Calculated properties

a dangling bond on an As atom bonded to three Ga, near the HfO2–GaAs(110) interface (1.3 Å into the GaAs from interface 1, the upper (110) face of GaAs against HfO2, total charge 0, reaction: As• + HF → As-F + H) was studied in RPBE (remark: one path at one site in one model; the released atom ends up bonded, not free; an end point may not be fully relaxed; may include a change elsewhere in the stack; more than one step, with one saddle converged; not checked against measurements), where its energy of the transition state relative to the neutral passivated site alone and a free H atom equals -0.18 eV.